{"compound": "Li1 Mg1 Pt1 Sb1", "space_group": "F-43m", "method": "rev-vdW-DF2", "average volume per atom [A^3/atom]": 17.2}
{"compound": "N1 Ti1 Y1", "space_group": "P4/nmm", "method": "DFT (PBEsol)", "average volume per atom [A^3/atom]": 15.7}